{"formula": "zinc-blende GaP", "sg": "F-43m", "case": "Te substituting for P, 1 in 27", "xc": "DFT (r2SCAN)", "a [Å]": 5.474, "⟨d_NN⟩ (dopant site, 4-fold coordination) [Å]": 2.642, "volume change per atom [%]": 1.215}
{"formula": "RhAsI", "sg": "P3m1", "xc": "PBE+D3(BJ)", "B_0 [GPa]": 58}
{"formula": "HfZrGeTiO₈", "sg": "I-4", "case": "neutral Ge vacancy defect (VGe), supercell of 60 atoms", "xc": "DFT-PBEsol", "average outward breathing displacement of the defect's nearest neighbours [Å]": 0.204, "maximum host-atom displacement [Å]": 0.281}
{"formula": "TaSnSe₄", "sg": "P2/m", "case": "2D slab, 1L", "xc": "PBE+D3(BJ)", "cleavage energy E_cl [J/m2]": 0.44}
{"formula": "Hf2N2O", "sg": "C2/m", "case": "(100) surface, 11.1 Å film", "xc": "MACE-MPA-0 (machine-learned potential)", "surface formation energy [J/m2]": 1.54}
{"formula": "NaCrSe₂", "sg": "R-3m", "case": "Cd replacing Na (CdNa), on 1 of 7 sublattice sites", "xc": "DFT (LDA)", "remark": "doubtful: the moment doesn't fit the electron count, so bands are partly filled on this k-mesh", "calculated width of the largest electronic gap close to E_F [eV]": 0.325, "calculated E_LUMO − E_HOMO [eV]": 0.000}
{"formula": "CoAgCu₂", "sg": "Pmm2", "xc": "MACE-MPA-0 (machine-learned potential)", "B_0 [GPa]": 125}
{"formula": "Cd₅S₂SeTe₂", "sg": "Cm", "case": "neutral Se antisite on the Te site (SeTe) (site 1 of 2), 30-atom supercell, elemental reference states", "xc": "DFT (r2SCAN)", "formation enthalpy [eV]": -0.53}
{"formula": "Pt₄O₄SeS₃", "sg": "P3m1", "case": "2D slab, 1L", "xc": "r²SCAN+rVV10", "formation energy per atom [eV/atom]": -0.32}
{"formula": "SnSi3C4", "sg": "Amm2", "xc": "DFT-PBE", "calculated bandgap [eV]": 0.88}
{"formula": "LiSbO₂", "sg": "P4mm", "case": "2D slab, 2 ML", "xc": "rev-vdW-DF2", "electron affinity (EA) [eV]": 3.57}
{"formula": "Cd4S2SeTe", "sg": "Pm", "xc": "DFT-PBEsol", "remark": "doubtful: the gap is so narrow that the bands may be inverted", "electron band mass [mₑ]": 0.06}